Simulation summary

compound & space group & theory & ΔH$_{mix}$ relative to PbMg$_{2}$I$_{6}$ (R3m) and PbMg$_{2}$Br$_{6}$ (R3m) [meV per atom] \\
\hline
Pb2Mg4I11Br & Pm & PBE+D3(BJ) & 1.709 \\